DFT results

reduced-density amorphous InGaZnO4 (ρ = 5.53 g cm⁻³), O atom (of a hydroxyl; neighbours Zn at 1.96 Å (which has 5 O), In at 2.14 Å (5 O); H at 0.987 Å; 0.99 Å from the defect) at interstitial H (charge -1; as a hydroxyl; nearest metals Zn at 2.3 Å, In at 2.6 Å, Zn at 2.9 Å, In at 2.9 Å and Ga at 2.9 Å) by r2SCAN (remark: such values missed their lab check; a learned potential made the glass; metals trap two of the electrons, and in HSE06 such forms are almost never as stable as charge +1) -> quadrupole coupling C_Q of ¹⁷O -5.15 MHz, field-gradient asymmetry η 0.74